First-principles data

* peroxide-type STH defect (q = +2) in a-InGaZnO (In/Ga/Zn = 2/1/3), on atoms within a few Å of an O site at the top of the valence band, originally bonded to Zn at 1.88 Å, Zn at 1.91 Å, Zn at 1.93 Å, Zn at 1.99 Å, Fermi level at the conduction band minimum, against the perfect film: DD-PBE0 (remark: a learned potential made the glass; not checked against measurements, and a related check on crystals missed; one site in one model) formation energy (charge +2) 3.34 eV
* Rh adatom on the mixed Al/Rh-terminated RhAl(211) surface (CsCl structure), non-reconstructed surface: RPBE + transition-state theory with r²SCAN vibrations (remark: the same calculation in r2SCAN missed its lab check on pure metals' adatoms; a lower path may exist; this ideal face wouldn't be stable in equilibrium) log10 of the defect's own diffusion coefficient in cm²/s at 300 °C (across [01-1]) -18.8, log10 of the surface mass-transport diffusivity δD in cm³/s at 100 °C (across [01-1], stoichiometric crystal) -49.1, log10 of the surface mass-transport diffusivity δD in cm³/s at 300 °C (across [01-1], stoichiometric crystal) -34.6, log10 of the surface mass-transport diffusivity δD in cm³/s at 400 °C (across [01-1], stoichiometric crystal) -30.6
* gas-phase ion-pair formation e⁻ + Ru(PhEt)(chd) → Ru(PhEt)⁻ + chd⁺ + e⁻, PhEt: ethylbenzene, chd: 1,3-cyclohexadiene: B2GP-PLYP-D3(BJ)//ωB97X-D3(BJ) (remark: not checked against measurements) thermochemical threshold energy at 0 K 11.62 eV
* a-InGaZnO (In:Ga:Zn = 2:2:1), O atom (bonded to 2 Ga and 1 Zn; 3.81 Å from the defect) at interstitial H (charge +1; as a hydroxyl; nearest metals Ga at 2.4 Å, In at 2.5 Å, Zn at 2.8 Å, Ga at 2.9 Å and In at 3.4 Å): LAK on r²SCAN geometries (remark: such values missed their lab check; a learned potential made the glass) quadrupole coupling C_Q of ¹⁷O 4.72 MHz
* single Ni adatom on a free-standing pristine 1T-HfSe₂ monolayer, relaxed adsorption geometry: r²SCAN+rVV10 Bader charge of Ni 0.03 e, Hirshfeld moment of Ni 0.00 μB, net spin moment 0 μB, shortest Ni-Se distance 2.27 Å, shortest Ni-Hf distance 2.73 Å
* gas-phase reaction Mo(cyclo[CH2CHCHCHCHCHCH])(CO)2 + B(OH)(OSiH3)2 → MoH(cyclo[CH2CHCHCHCHCHCH])(OB(OSiH3)2)(CO)2, second reactant: a molecular model of boron's hydroxyl; surface modeled: silica: ωB97M-V//ωB97X-D3(BJ) (remark: not checked against measurements) reaction enthalpy at 298 K -90.1 kJ/mol, Gibbs energy of reaction at 100 °C and 1 bar -17.5 kJ/mol, Gibbs energy of reaction at 200 °C and 1 bar 2.9 kJ/mol, Gibbs energy of reaction at 300 °C and 1 bar 23.3 kJ/mol, Gibbs energy of reaction at 400 °C and 1 bar 43.6 kJ/mol
* hafnium zirconate (Pc, monoclinic), Geᵢ, atomically ordered alloy, minimum-energy site along the migration pathway: HSE06 (remark: a rival form or path lies close; not checked against measurements) lowest principal value of the elastic dipole (positive if it expands the crystal) (charge 0) 8.3 eV, middle principal value of the elastic dipole (positive if it expands the crystal) (charge 0) 20.7 eV, highest principal value of the elastic dipole (positive if it expands the crystal) (charge 0) 33.5 eV
* TaB2 (P6/mmm), Al migration by the interstitial mechanism: r2SCAN magnetic moment of Al (at the transition state) 0.0 μB, relaxation volume (at the transition state) 28.4 Å³, shortest Al-B distance (at the transition state) 2.13 Å, shortest Al-Ta distance (at the transition state) 2.55 Å
* gaseous IrBr3, name: iridium tribromide: B2GP-PLYP-D3(BJ)//ωB97X-D3(BJ) (remark: not checked against measurements; a ground state's spin is unsure) adiabatic ionization energy 8.90 eV, adiabatic electron affinity 3.30 eV, anion vertical detachment energy 3.52 eV
* bare Ru(0001), MoO2Cl2 adsorbed on a full inhibitor layer of ethanol (bound by EtOH → C2H5O* + ½ H2; 5.7 per nm²), less one molecule per cell,, 1.57 nm² cell: transition-state theory on r²SCAN+rVV10 (remark: not checked against measurements; it binds more strongly between the inhibitors; the adsorbed precursor is ionized, so this holds only at about one per cell; with estimated vibrations) Arrhenius activation energy of molecular desorption (400 °C) 0.54 eV, log10 of the prefactor of molecular desorption in s⁻¹ (400 °C) 16.4, log10 of the rate constant of molecular desorption in s⁻¹ (250 °C) 11.2, log10 of the rate constant of molecular desorption in s⁻¹ (400 °C) 12.4, log10 of the rate constant of molecular desorption in s⁻¹ (550 °C) 13.1
* an O vacancy in amorphous In-Zn oxide (In:Zn = 1:3), 153-atom sample no. 5: DD-PBE0 (remark: a learned potential made the glass; not checked against measurements) transition level below conduction band (+2/0, between each charge's most stable site) 0.24 eV
* a-InGaZnO (In:Ga:Zn = 2:1:2), In atom (bonded to 5 O; 3.50 Å from the defect) at an O vacancy holding one H (charge +1; as H on metal; the missing O was bonded to 2 In, 1 Ga and 1 Zn; nearest metals Zn at 1.9 Å, In at 2.2 Å, Ga at 2.4 Å, In at 2.6 Å and Zn at 3.1 Å): r2SCAN (remark: such values missed their lab check, which had only other elements; a learned potential made the glass) quadrupole coupling C_Q of ¹¹⁵In 293 MHz, field-gradient asymmetry η 0.45
* wurtzite AlN (P63mc), interstitial H, charge +1, no free-carrier scattering, averaged over directions: PBEsol (partly with r²SCAN force constants) + T-matrix and Boltzmann transport (remark: the same calculation in r2SCAN missed its lab check on dopants that give free carriers; the defect's scattering is probably a little low; rough, as an atom is too loosely held to be harmonic) lattice thermal conductivity at 300 K (1e17 defects/cm³) 308 W/(m K), lattice thermal conductivity at 300 K (1e18 defects/cm³) 290 W/(m K), lattice thermal conductivity at 300 K (1e19 defects/cm³) 235 W/(m K), lattice thermal conductivity at 300 K (1e20 defects/cm³) 113 W/(m K), lattice thermal conductivity at 300 K (1e21 defects/cm³) 28.8 W/(m K)
* alpha-quartz silicon dioxide (P3₂21, trigonal), Fe_Si, charge -2, spin 2, about C2 symmetry, nucleus: O with 1 Si at 1.56 Å and 1 Fe at 1.95 Å, 1.95 Å from the atom with the most spin, mean of 2 alike: r²SCAN on HSE06 geometries quadrupole coupling eQVzz/h of ¹⁷O -2.38 MHz, net spin on the atom (in its Voronoi cell) 0.073 electrons
* amorphous Si₂N₂O with NH₂, OH and NH surface densities of 1.7, 3.4 and 3.4 nm⁻², respectively, etch step (*NH)2(*O)Si(OH) + HF(g) + NH3(g) → (*NH)2(*O)SiF + H2O(g) + NH3(g) (HF replacing OH, with NH3 as the proton's relay), at the silicon atom that originally has 1.62 and 1.66 Å Si-O bonds and 1.70 and 1.73 Å Si-N bonds, losing the 1.62 Å bond, 1.18 nm² per cell: HSE06-D3(BJ)//r²SCAN+rVV10 (remark: its edge-sharing tetrahedra may be unusually reactive; one patch of a glass that a learned potential made; one site of one small amorphous model; the surface is metastable, as it has a lower form) calculated gap of the thin slab with its surface states (after the step, with any gaseous product gone) 5.19 eV, highest occupied level of the slab (after the step, with any gaseous product gone, relative to vacuum) -6.20 eV, lowest unoccupied level of the slab (after the step, with any gaseous product gone, relative to vacuum) -1.01 eV
* a-Si₃N₄ with 4.3 NH₂/nm² and 4.3 NH/nm², etch step (*N)3Si(NH2) + HF(g) + NH3(g) → (*N)3SiF + NH3(g) + NH3(g) (HF replacing NH2, with NH3 as the proton's relay), at the Si atom initially coordinated to four N atoms at 1.72, 1.75, 1.77 and 1.77 Å, breaking the 1.72 Å bond, 1.16 nm² supercell: rev-vdW-DF2//r²SCAN+rVV10 (remark: not checked against measurements; a lower adsorbed state, with the proton already passed, may exist; a proton is already shared or passed in the adsorbed state; one patch of a glass that a learned potential made; one site of one small amorphous model; the surface is metastable, as it has a lower form) co-adsorption energy of both molecules before reaction (negative if bound) -1.48 eV
* chlorine at the Σ5 (210)[001] symmetric tilt grain boundary in fcc rhodium, solute coverage of one atom per 0.81 nm²: PBEsol (remark: the same calculation in r2SCAN missed its lab check) segregation energy from a substitutional site in bulk Rh (negative if bound) (most stable site) -1.59 eV
* gas-phase reaction Ni(C2H4)(CO)3 → Ni(CO)3 + C2H4: ωB97M(2)//PBE0-D3(BJ) (remark: this method missed its lab check) bond dissociation enthalpy at 298 K 112.3 kJ/mol
* InGaZnO₄ quenched into the amorphous state at 270 K ps⁻¹, O atom (bonded to 4 Zn; 3.42 Å from the defect) at an O vacancy (charge 0; the missing O was bonded to 1 In, 1 Ga and 2 Zn; nearest metals Ga at 1.5 Å, Zn at 1.8 Å, In at 2.3 Å, Zn at 2.6 Å and Ga at 3.4 Å): HSE06 on r²SCAN geometries (remark: such values missed their lab check; a learned potential made the glass; the structure isn't a minimum in HSE06; includes a lasting rearrangement of the glass) quadrupole coupling C_Q of ¹⁷O -2.03 MHz
* Co(0001) whose terrace holds 1.2 I atoms per nm², etch step *CoI + *I → CoI2(g) (the Co is an adatom, and takes I from the terrace), surface unit cell of 0.84 nm²: r²SCAN+rVV10 Co-I distance at the transition state (a bond that the reaction forms) 3.20 Å, Co-I distance at the transition state (a bond that the reaction breaks, shorter of two) 2.71 Å, Co-I distance at the transition state (a bond that the reaction breaks, longer of two) 2.72 Å, lower bound on the transition state's imaginary frequency 47 cm-1
* substrate-free HfO₂ film 5 cation layers thick, cut parallel to the (001) plane of the monoclinic P21/c crystal, without adsorbed species: one-shot HSE06 on r²SCAN+rVV10 orbitals and geometries (remark: not checked against measurements) surface energy (mean of both faces) 1.61 J/m², energy relative to the bulk monoclinic (P21/c) phase 530.3 meV per cation
* gas-phase reaction Ga(NCO)3 → Ga(NCO)2 + NCO: a collision-limit estimate on ωB97M(2)//PBE0-D3(BJ) (remark: not checked against measurements) log10 of an upper bound on the high-pressure rate constant in s⁻¹ (200 °C) -27.2, log10 of an upper bound on the high-pressure rate constant in s⁻¹ (300 °C) -19.1, log10 of an upper bound on the high-pressure rate constant in s⁻¹ (400 °C) -13.5
* a single Cu adatom on Mo(110) with Ir in a quarter of its top layer: RPBE (remark: the same calculation in r2SCAN+rVV10 missed its lab check on metal adatoms; the added element's arrangement is assumed) adsorption energy from the free atom (negative if bound) -2.956 eV
* F_i in a-In-Ga-O (In:Ga = 3:1), fluoride site at q = -1, F–In bond lengths 2.07 and 2.08 Å, Fermi level at the CBM, referenced to ½F₂: DD-PBE0 (remark: a learned potential made the glass; not checked against measurements; one site in one model) formation energy (charge -1) -3.05 eV
* antipolar orthorhombic (Pbca) HfO2 with Ce on 9.38% of the cation sites, stress-free, one quasi-random Hf29Ce3O64 cell: r²SCAN+rVV10 effective coordination number of Ce 6.8, mean bond length of Ce 2.263 Å, effective coordination number of Hf 6.8, mean bond length of Hf 2.138 Å, effective coordination number of O 3.4, mean bond length of O 2.144 Å
* wurtzite Al0.67Sc0.33N with Mg on 2.08% of the cation sites and Ti on 2.08% of the cation sites, stress-free, one quasi-random Al30Sc16TiMgN48 cell, uniform polarization reversal through the layered hexagonal structure: HSE06 on r²SCAN+rVV10 geometries calculated band gap (at the transition state) 2.83 eV
* SiH3Cl adsorbed on Si-terminated C49-TiSi2(021) (axes a < c < b): RPBE//rev-vdW-DF2 (remark: the same calculation in rev-vdW-DF2 missed its lab check) adsorption energy (negative if bound) 0.22 eV, formation energy (against SiH4(g), HCl(g) and H2(g)) -0.46 eV
* B(NMe2)3 adsorbed on hydroxylated α-Al2O3(0001), with 15.3 bridging OH per nm², coverage 0.73 per nm², intact: RPBE-D3//r²SCAN+rVV10 (remark: not checked against measurements) adsorption energy (negative if bound) -0.79 eV
* zincblende aluminium arsenide, Co_Al, most stable configuration of each charge state: r2SCAN (remark: not checked against measurements) isotropic principal value of the elastic dipole (positive if it expands the crystal) (charge -1, Fermi level at the valence band top) -1.1 eV
* Mg-doped wurtzite ZnO with Mg on 50% of cation sites, Zn₂₄Mg₂₄O₄₈ SQS (one configuration), (0001) film strained biaxially by +2%, homogeneous +P to -P or reverse switching through the layered hexagonal structure: HSE06 on r²SCAN+rVV10 geometries (remark: not checked against measurements) switching barrier 101.7 meV per formula unit
* wurtzite gallium(III) nitride (P6₃mc, hexagonal), Nᵢ, charge +1, spin 1, about Cs symmetry, nucleus: N with 4 Ga at 1.90 to 1.96 Å, 2.85 Å from the atom with the most spin, mean of 2 alike: HSE06 principal ¹⁴N hyperfine value (smallest in size) 2.48 MHz, principal ¹⁴N hyperfine value (middle in size) 2.50 MHz, principal ¹⁴N hyperfine value (largest in size) 5.02 MHz, core-polarization part of the isotropic ¹⁴N hyperfine coupling -0.69 MHz
* initially clean GaAs(110) after adsorption of 8.9 Cl atoms per nm², surface unit cell of 1.35 nm²: RPBE//r²SCAN+rVV10 (remark: a rebuilt layer, which a real surface needn't reach; r2SCAN+rVV10 missed its lab check on level shifts) shift of the vacuum level from the unmodified surface (against the potential deep in the slab) 0.99 eV